We ran MACE-MPA-0+D3(BJ) (machine-learned potential) on GeTi2O6 (space group C2, no. 5) and found that its volume is 16.6 Å³/atom.